Simulation summary

r²SCAN predicts that monoclinic Ca2ScSbO6 in #12 has an electron density-of-states effective mass of 0.65 mₑ, a Nc at 300 K of 1.3e+19 cm⁻³, an energy distance from the lowest conduction band to the next of 1.51 eV, an effective mass (holes) of 2.1 mₑ, a valence band DOS mass of 3.1 mₑ and a VB effective density of states at 300 K of 1.4e+20 cm⁻³.